Calculated properties

1. quartz (SiO2) (space group P3221), Ge-on-Si substitution next to an O vacancy defect (Ge_Si–Vac_O), charge +1, spin 1/2, about C1 symmetry, nucleus: O with 1 Si at 1.61 Å and 1 Ge at 1.75 Å, 1.75 Å from the atom with the most spin, the 2nd highest in isotropic coupling's size of 3 such: r2SCAN on HSE06 geometries (remark: this charge is never the stable one; in a test radical the isotropic part was over 25% off the all-electron value) isotropic ¹⁷O hyperfine coupling a -85.9 MHz, axial ¹⁷O hyperfine coupling b (A∥ = a + 2b) -12.4 MHz
2. monoclinic HfO2, interstitial N atom (N_i), charge 0, spin 1/2, about C1 symmetry, nucleus: O with 3 Hf at 2.04 to 2.11 Å, 3.18 Å from the atom with the most spin: PBEsol on HSE06 geometries isotropic ¹⁷O hyperfine coupling a -2.53 MHz, axial ¹⁷O hyperfine coupling b (A∥ = a + 2b) -1.47 MHz, net spin on the atom (in its Voronoi cell) 0.008 electrons